DFT results

crystal  case  theory  remark  initial-state O 1s binding-energy shift (relative to its element's mean in the defect-free film) [eV]  initial-state O 1s binding-energy shift (relative to the same atom without the defect) [eV]
amorphous InGaZnO4 with a low mass density of 5.24 g cm⁻³  O atom (of a hydroxyl; neighbours Zn at 1.96 Å (which has 3 O), Zn at 2.16 Å (5 O), In at 2.22 Å (3 O); H at 0.984 Å; 0.98 Å from the defect) at interstitial H (charge -1; as a hydroxyl; nearest metals Zn at 2.3 Å, Zn at 2.6 Å, In at 2.9 Å, In at 3.0 Å and In at 3.3 Å)  r2SCAN meta-GGA  not checked against measurements; a learned potential made the glass; metals trap two of the electrons, and in HSE06 such forms are almost never as stable as charge +1; without the cell's charged background, about 0.2 eV higher per unit of positive charge; with the core hole its sign may differ  1.12  0.19